Computed values

Ti diffusion along the Σ5(310)[001] symmetric tilt GB in bcc W | DFT (r2SCAN) (remark: this method missed its lab check) | energy of substitutional Ti above the most favourable Ti configuration there: 0.00 eV | relative energy of the substitutional Ti–vacancy pair on W sites, referenced to the most stable Ti state there: 2.01 eV | energy of the Ti interstitial/interstitialcy relative to the lowest-energy Ti configuration there: 3.00 eV